At the rev-vdW-DF2 level, the SiClN(CH3)2* fragmentation step giving N(CH3)2* + SiCl* on a NiSi(111) slab with an Ni/Si mixed termination (remark: this method missed its lab check; the surface itself rearranges; the saddle has no imaginary mode on a rigid slab; the barrier may be too low, as DFT didn't follow the whole path) shows a forward barrier Ea,fwd, referenced to the adsorbed reactant of 0.43 eV.

According to r2SCAN, an O atom (bonded to 1 In and 2 Ga at 1.82 to 2.10 Å) in amorphous In-Ga oxide (In:Ga = 1:1) (defect-free, quenched sample 4) (remark: such values missed their lab check; a learned potential made the glass) has a ¹⁷O C_Q of 5.72 MHz and a η (EFG) of 0.29.

At the rev-vdW-DF2 level, adsorbed MoNBr on β-phase Mo2N(001) with a mixed Mo–N termination (remark: this method missed its lab check) shows an energy of formation from Mo(s), HBr(g), NH3(g) and H2(g) of -1.37 eV.

According to HSE06, interstitial H near the interface of amorphous HfO2 on amorphous InGa3Zn2O8 (0.9 Å into the amorphous InGa3Zn2O8 from interface 1, bonded to 1 O at charge +1, bonded to 1 O at charge -1) (remark: one site in one model; a metastable level; the glass itself may hold the carrier; includes a wider rearrangement of the stack; the H stays a proton, with its electrons on the stack's own atoms; this method missed its lab check; includes rebonding) has a vertical transition level relative to the a-InGa3Zn2O8 valence band maximum, q = -1 → 0 of 1.49 eV, a relaxation energy after the vertical transition from charge -1 to 0 of 1.30 eV and a mass-weighted distortion ΔQ (0/-1) of 7.1 amu^½ Å.

According to one-shot HSE06 on r2SCAN+rVV10 orbitals and geometries, an unsupported 5-cation-layer HfO2 (111) slab cleaved from the monoclinic P21/c phase (with 2 H2O taken up on each face per 49 Å² cell) (remark: not checked against measurements) has an energy with respect to the bulk monoclinic (P21/c) phase and isolated H2O at 0 K of 112.9 meV per cation.

At the HSE06 level, interstitial Au (Au_i) in diamond cubic silicon (charge +1) (remark: from a small supercell, whose images affect the defect strongly; rough, as an atom is too loosely held to be harmonic) shows an on-site force constant of Au along the softest direction of 1.0 eV/Å², an Au self-force constant in the principal direction of intermediate stiffness of 11.7 eV/Å² and a largest eigenvalue of the on-site force-constant matrix of Au of 11.7 eV/Å².

At the RPBE//rev-vdW-DF2 level, the PtCl(CO)2* → PtCl(CO)* + CO* step on the Si-terminated PtSi(011) surface, indexed with b < a < c (remark: this method puts whole depositions too far uphill; a bond is so stretched that an adsorbate may be little more than its pieces) shows a reaction energy at infinite separation of the adsorbed species of -0.64 eV.

At the CCSD(T)//ωB97X-D3(BJ) level, the gas-phase dissociative electron attachment e⁻ + SnMeI2 → SnMeI⁻ + I (remark: not checked against measurements) shows a thermochemical threshold Eth(0 K) of -0.05 eV.

At the r2SCAN+rVV10 level, a shorted capacitor of wurtzite AlN (0001) between WSi2(110) electrodes (8 cation planes thick, tetragonal WSi2 strained to fit the film, abrupt single-domain model) (remark: not checked against measurements) shows a lower principal value of the electrode's lattice-mismatch strain when fitted to the film (positive if stretched) of 2.6 % and a principal strain ε_max of the electrode constrained to the film lattice (negative if compressive) of 3.4 %.

At the HISS level, a N-on-Ga antisite defect (N_Ga) in wurtzite gallium nitride (net spin 0 μB at charge 0 and 1 μB at charge -1, in a metastable form at charge 0) (remark: such values missed their lab check) shows a vertical transition energy for radiative electron capture, initial charge state 0 of 0.81 eV, a vertical electron photoionization energy of the defect in charge state -1 of 2.59 eV, a photon energy of vertical emission on hole capture at charge -1, if radiative of 1.47 eV and a vertical absorption energy for exciting a valence band electron to the defect at charge 0 of 3.24 eV.

At the r2SCAN+rVV10 level, an isolated Cu adatom on Mo(110) whose top layer contains Zr at a fraction of 1/4 (remark: the added element's arrangement is assumed) shows a shortest adatom–Mo bond length at the global-minimum site of 2.57 Å, a Δz from the clean surface's topmost atom, at the most stable binding site of 1.57 Å, a Bader charge at the preferred adsorption site of -0.39 e and an absolute Hirshfeld spin moment of the adatom at its most stable site of 0.00 Bohr magnetons.

According to transition-state theory with Eckart tunneling on PW6B95-D3(BJ)//ωB97X-D3(BJ), the gas-phase abstraction Al(CH3)2Cl + H → Al(CH2)(CH3)Cl + H2 has a log10(k∞/cm³ molecule⁻¹ s⁻¹) at 100 °C of -13.7, a log10(k∞/cm³ molecule⁻¹ s⁻¹) at 200 °C of -13.1, a log10(k∞/cm³ molecule⁻¹ s⁻¹) at 300 °C of -12.6 and a log10(k∞/cm³ molecule⁻¹ s⁻¹) at 400 °C of -12.3.

At the HSE06 level, Na on B's site in BN in F-43m (remark: this charge state isn't settled) shows a r_min(Na–N), charge state q = +1 of 1.90 Å, an off-center displacement of Na (charge state +1) of 0.06 Å, a r_min(Na–N), charge state q = 0 of 1.88 Å, an off-center displacement of Na (charge state 0) of 0.11 Å, a r_min(Na–N), charge state q = -1 of 1.85 Å and an off-center displacement of Na (charge state -1) of 0.13 Å.

According to CCSD(T)//ωB97X-D3(BJ), the gas-phase dissociative electron attachment e⁻ + Te(vinyl) → Te⁻ + C2H3 (remark: not checked against measurements) has a thermochemical threshold Eth(0 K) of 0.72 eV.

According to PW6B95-D3(BJ)//ωB97X-D3(BJ), the reactant complex of the gas-phase ligand exchange MoCp2Cl2 + AlH3 → MoHCp2Cl + AlH2Cl (singlet) (remark: not checked against measurements) has a 298 K enthalpy referenced to the isolated reactants of -115.1 kJ/mol.

At the rev-vdW-DF2//r2SCAN+rVV10 level, the reaction ZrCl* + F* + SiCl4(g) → ZrCl2* + SiFCl3(g) at a top Zr atom (originally bonded to already come out onto the surface, 6.4 Å from its site, and has 6 F) on F-covered monoclinic ZrO2(-111), 18.0 F atoms/nm² (in a rebuilt form of the surface, 1.33 nm² cell) (remark: not checked against measurements; the surface has many rebuilt forms, and lower ones may exist; the surface is metastable, as it has a lower form) shows a ΔE_rxn for the ligand-uptake step of -0.21 eV.

At the PBEsol + Boltzmann transport with a constant relaxation time level, AuNi3Si6 in R-3m (r2SCAN structure) (remark: the same calculation in r2SCAN missed its lab check on Hall coefficients for a constant mean free path; so anisotropic that a polycrystal's value can lie far from the mean) shows an ordinary Hall coefficient for B ∥ a and ωcτ ≪ 1 at 295 K (RH < 0 for electrons) of 4.19 ×10⁻¹⁰ m³/C, a low-field ordinary RH (295 K, H ∥ c) of 2.77 ×10⁻¹⁰ m³/C and a direction-averaged ordinary low-field Hall coefficient RH at 295 K (negative for electrons) of 3.72 ×10⁻¹⁰ m³/C.

According to ωB97M-V/SMD//B3LYP-D4 with 12 explicit outer waters, the C2H4N3⁺ cation in water (singlet, protonated at ring N ×2; ligand, in any protonation state: 1,2,4-triazole) has a mean sum of IAO partial charges on the outer water molecules of 0.18 e.

At the LDA level, polar orthorhombic (Pca21) Hf0.5Zr0.5O2 with Ge on 6.25% of the cation sites (stress-free, one quasi-random Hf15Zr15Ge2O64 cell, uniform polarization reversal with oxygen crossing the cation planes, through Pbcm) (remark: the same calculation in r2SCAN+rVV10 missed its lab check; real films switch at far lower fields) shows an intrinsic coercive field for forward switching, from the steepest slope of the energy path of 17.5 MV/cm and an intrinsic Ec from the steepest slope of the path (backward) of 17.7 MV/cm.

According to PBEsol + dilute-defect thermodynamics, palladium silicide (Pd2Si) in P-62m (0.2 at.% excess Si) (remark: the same calculation in r2SCAN missed its lab check on diffusion in compounds; a lower path may exist; the crystal distorts easily, so it may depend on the cell) has a Q_eff for basal-plane diffusion via Si vacancies at 300 °C, E_f + Em of 4.59 eV, an Arrhenius activation energy of D⊥c for the Si antisite-vacancy pair at 300 °C, including defect formation and migration of 2.57 eV and an in-plane (basal) effective diffusion activation energy for interstitial Si at 300 °C, sum of formation and migration energies of 3.35 eV.

At the LDA level, calcium- and zirconium-codoped wurtzite AlN, with 16.7% and 16.7% of cation sites occupied, respectively ((0001) film at +1% biaxial strain, one quasi-random Al32Ca8Zr8N48 cell) (remark: not checked against measurements) shows a piezoelectrically stiffened longitudinal sound velocity along the c axis of 7.87 km/s.

According to ωB97M(2)//PBE0-D3(BJ), the gas-phase reaction InEt2(hmds) + NH3 → InEt2(NH2) + SiMe3(NHSiMe3) (hmds: bis(trimethylsilyl)amido) (remark: not checked against measurements; the saddle lies below the separated products; the barrier from the reactants' complex may be much higher) has a ΔH‡ (298 K), one step, relative to separated reactants of 2.7 kJ/mol.

At the r2SCAN on HSE06 geometries level, O on C's site in 3C-SiC in F-43m (3C polytype, charge +1, spin 1/2, about Td symmetry, nucleus: C with 4 Si at 1.88 to 1.89 Å, 3.59 Å from the atom with the most spin, mean of 6 alike) (remark: the cell is far too small for this state) shows a Voronoi atomic spin population ρ of 0.003 electrons.

At the harmonic transition-state theory on RPBE//rev-vdW-DF2 level, the reaction Rh(EtCp)(chd)* → Rh(chd)* + (EtCp)* on Rh(211) (chd: 1,3-cyclohexadiene) (remark: DFT didn't follow the whole path; the saddle is mainly another motion than the bond's breaking) shows a lg(k_fwd/s⁻¹) at 200 °C of 12.6, a lg(k_fwd/s⁻¹) at 300 °C of 12.7, a lg(k_fwd/s⁻¹) at 400 °C of 12.8, a log10(k_rev/s⁻¹) at 300 °C, per site at unit coverages of -3.9 and a log₁₀ of the surface reaction probability per collision from the gas phase at 300 °C of -1.4.